SrAs2O4 (C2) by r2SCAN and r2SCAN+rVV10 → static permittivity 7.0
LiInMo₂O₈ (C2/c) by r²SCAN → static permittivity 16.1
Cs₃Fe₂S₄ (Pnma) by r2SCAN+rVV10 and HSE06 → static permittivity 9.1
Cs3Fe2Br9 (P63/mmc) by r2SCAN+U+rVV10 and HSE06 → static permittivity 6.6
MnCr₂SnO₆ (R3) by r2SCAN+U and HSE06 → static permittivity 11.7
Ba3Ta2VO9 (P-3m1) by r2SCAN+U and HSE06 → static permittivity 22.5
CaPtTeO₆ (P312) by r²SCAN → static permittivity 8.9
PbSbF7 (P-1) by r2SCAN and r2SCAN+rVV10 → static permittivity 19.1
Ca₂AgBiS₄ (Fmm2) by r²SCAN → static permittivity 45.6
CaCoRuO₆ (P312) by PBEsol+U → static permittivity 21.9
beta-BaZrF₆ by r²SCAN (remark: has imaginary modes) → static permittivity 10.5
Sr2TaN3 (Cmc21) by r²SCAN → static permittivity 10.6
Lu2Ge2O7 (C2/m) by r²SCAN → static permittivity 13.6
chalcopyrite ZnGeP2 (I-42d) by r²SCAN → static permittivity 12.2; vs experimental value: static permittivity = 11.48 (chalcopyrite)
6H-Ba₃SrTa₂O₉ by r²SCAN → static permittivity 19.6
BiSb3Te6 (P21/m) by r2SCAN and r2SCAN+rVV10 → static permittivity 65.9